DFT (LDA) predicts that MgRu2Ta [Fm-3m] has a formation energy per atom of -0.32 eV atom⁻¹.
DFT-r2SCAN gives Sr2Ca3Ni2 [C2/m] (on the lattice of Sr2Ca3Pt2) a bulk elastic modulus of 25 GPa.
MS0 predicts that ZrNiSi3 [Cmmm] (at 12 GPa) has an average DOS within approximately ±0.2 eV of the Fermi level of 0.200 states/eV per atom.
DFT-PBEsol gives Co3Nb2Ti4 [P-3m1] a V/N of 13.9 A^3/atom.
DFT (LDA) gives As2Se5Sn2 [P-3m1] (P-3m1 ordering, 0% unlike pairs) (remark: doubtful: it includes the strain energy of another functional's geometry) an energy relative to the P-3m1 ordering with 29% unlike pairs of 33.50 meV per atom.
rMS-RPBEl predicts that Al5Ni2Pt2Si3 [Fmm2] has a theoretical band-gap energy of 0.00 eV.
PET-OMAD-S (machine-learned potential) predicts that Ge4La3Rh4 [Immm] has a V/N of 19.8 A^3/atom.
DFT-PBEsol predicts that Sc2Ir3PdSi4 [P-4m2] has a C33 of 286.0 GPa, a C44 of 52.67 GPa, a VRH Poisson's ratio of 0.371, a polycrystalline P-wave velocity of 5.249 km s⁻¹, a polycrystalline transverse sound velocity of 2.378 km s⁻¹ and a Debye temperature from elastic constants of 318.9 K.